First-principles data

| formula | symmetry | case | method | specific surface energy [J m-2] |
|---|---|---|---|---|
| tetragonal AcRu4B4 | P42/n | (100) surface | DFT (r2SCAN) | 2.11 |
| B19 MoIr | Pmma | (001) surface | DFT (r2SCAN) | 2.62 |